Simulation summary

- rhombohedral ScBi2FeO6 [R3], +2.4% [0001] uniaxial strain: DFT-PBEsol mean strain normal to the load axis -0.404 %
- trigonal InAlPAs [P3m1], +4.5% [11-20] uniaxial strain: DFT-PBE mean strain normal to the load axis -1.169 %
- trigonal WMoSSe3 [P3m1], +0.8% [11-20] uniaxial strain: PBE+D3(BJ) mean strain normal to the load axis -0.143 %
- B4 MgO, -2.4% [1-100] uniaxial strain: DFT-PBEsol mean strain normal to the load axis 1.012 %